Computed values

- amorphous In-Ga-Zn-O (In:Ga:Zn = 3:1:1), O atom (bonded to 2 In and 2 Ga; 2.89 Å from the defect) at interstitial H (charge -1; as H on metal; nearest metals In at 1.8 Å, In at 2.2 Å, In at 2.8 Å, Ga at 3.6 Å and In at 3.6 Å): DFT (r2SCAN) (remark: such values missed their lab check; a learned potential made the glass; the structure isn't a minimum in HSE06; usually not the lowest form at this charge; includes a lasting rearrangement of the glass) ¹⁷O NMR quadrupolar coupling parameter C_Q 1.70 MHz, quadrupolar asymmetry 0.45
- shorted capacitor of wurtzite Al0.67Sc0.33N (0001) on Al(111) and under Ru(0001), 8 cation planes thick, ordered alloy with zigzag chains of the rarer cation, fcc Al and hcp Ru strained to fit the film, abrupt single-domain model, polarized away from the top interface, planes counted from the interface that the polarization points away from: r²SCAN+rVV10 (remark: not checked against measurements) average atoms-in-molecules (AIM) charge per cation in cation layer 1 2.20 e, average atoms-in-molecules (AIM) charge per cation in cation layer 2 2.23 e, average atoms-in-molecules (AIM) charge per cation in cation layer 3 2.23 e, average atoms-in-molecules (AIM) charge per cation in cation layer 4 2.23 e, average atoms-in-molecules (AIM) charge per cation in cation layer 5 2.23 e, average atoms-in-molecules (AIM) charge per cation in cation layer 6 2.23 e
- bare W(110), C atom (bonded to 3 H and C) of intact adsorbed butanal, coverage 0.88 per nm²: r²SCAN on r²SCAN+rVV10 geometries (remark: the hole is probably overscreened in this small cell) net Bader charge of the core-ionized carbon atom, core-hole charge included -1.11 e, ΔN_Bader of the adsorbate (core-hole state minus ground state, overestimates charge transfer) 0.38
- a-SiO₂ (4.1 OH/nm²), band of the Si-O stretch of OH bonded to Si (the higher in wavenumber of 2 such; 2 modes per cell) at the reacting site after the step O-H* + Hf(NEtMe)4 → O-Hf(NEtMe)3* + HNEtMe, lateral cell size 1.5 nm²: r²SCAN+rVV10 (remark: not checked against measurements; one small patch, and a learned potential made the glass; the product may have lower forms) IR band intensity per simulation cell (electric field along the surface normal) 39 km/mol
- β-Si3N4(0001) with 6.0 NH2 and 6.0 NH per nm², etch step (*N)2(*NH)SiCl + H2O(g) → (*N)2(*NH)Si(OH) + HCl(g) (H2O replacing Cl), 1.50 nm² cell: transition-state theory on HSE06-D3(BJ)//r²SCAN+rVV10 with a ωB97M-V cluster correction (remark: r2SCAN+rVV10 missed its lab check on barriers; the saddle may be that of another motion) decadic logarithm of the barrier-crossing frequency per vacant site in s⁻¹ from the gas at 1 Torr and 25 °C -20.3, decadic logarithm of the barrier-crossing frequency per vacant site in s⁻¹ from the gas at 1 Torr and 250 °C -10.0, decadic logarithm of the barrier-crossing frequency per vacant site in s⁻¹ from the gas at 1 Torr and 600 °C -4.4, log₁₀ of the surface reaction rate constant k (s⁻¹) from the adsorbed state at 25 °C -16.3, log₁₀ of the surface reaction rate constant k (s⁻¹) from the adsorbed state at 250 °C -3.7, log₁₀ of the surface reaction rate constant k (s⁻¹) from the adsorbed state at 600 °C 3.1
- [Au(C₅H₇O₂)(OH)]− in water, linear, singlet, ligand bound by 1 C; ligand, in any protonation state: acetylacetonate: B3LYP-D4/C-PCM with no outer waters harmonic wavenumber of the highest-frequency mode 3788 1/cm
- the reaction SiH3N(CH3)2* → N(CH3)2* + SiH3* on Si-terminated tetragonal WSi2(112) precovered with 6.4 Br per nm², 1.24 nm² cell: RPBE//rev-vdW-DF2 (remark: the layer has a lower arrangement that the search missed; the surface itself rearranges) transition-state level on the energy profile, with the gas-phase reactant as zero 3.56 eV
- decomposition of surface-bound CH₃OH to surface-bound CH₂OH and H on Mo(110) with 8.0 coadsorbed O atoms per nm², simulation cell of 1.12 nm² in the surface plane: rev-vdW-DF2 (remark: this method missed its lab check on clean surfaces' barriers) activation energy from the adsorbed reactant 1.13 eV, reverse activation barrier from the separately adsorbed products 1.10 eV, coverage-induced shift of the transition-state energy from its clean-surface value, both relative to the gas phase 0.36 eV
- AlN, pair made of substitutional S on the N site and substitutional Zr on the Al site, charge 0, spin 1, about C3v symmetry, nucleus: Al with 4 N at 1.87 to 1.96 Å, 2.76 Å from the atom with the most spin, mean of 3 alike: hybrid DFT (HSE06) (remark: the isotropic part lacks core polarization) smallest-magnitude principal component of A(²⁷Al) 0.49 MHz, ²⁷Al principal hyperfine constant A_ii (middle in magnitude) 0.85 MHz, principal ²⁷Al hyperfine coupling of largest magnitude 2.58 MHz
- SiH₃ on Si-terminated NiSi₂(111) with 9.5 Cl atoms per nm² preadsorbed, simulation cell of 1.15 nm² in the surface plane: r²SCAN+rVV10//rev-vdW-DF2 (remark: the same calculation in rev-vdW-DF2 missed its lab check on clean surfaces; the surface itself rearranges; the layer rearranges into a higher form than its reference, and a lower one may exist) formation energy ΔE_f with respect to gaseous SiH₄ and H₂ 0.46 eV, shift in adsorption energy vs. the clean surface (positive if weaker) 1.21 eV
- hydrogen-terminated diamond (001) (2×1) surface, neutral Ge atom on C's site, 1.01 nm² slab cell: HSE06-D3(BJ)//r²SCAN+rVV10 (remark: r2SCAN+rVV10 missed its lab check) segregation energy from the ninth to the sixth atomic layer, negative if favourable -0.04 eV
- clean Ru(0001) surface, band of the skeletal bend at O bonded to C and two Ru (mixed with the Ru-C stretch of CH2 bonded to O and Ru; one mode per cell) at the reacting site after the step OMe* → H2C=O* + H* (earlier: OMe is adsorbed alone), lateral cell size 1.0 nm²: rev-vdW-DF2 (remark: such values missed their lab check in r2SCAN+rVV10; the product may have lower forms) harmonic wavenumber 485 1/cm